* Ti6PtSn2 [P-62m], Cd substituting for Sn, 1 in 6: rMS-RPBEl (remark: doubtful) substitution energy 1.48 eV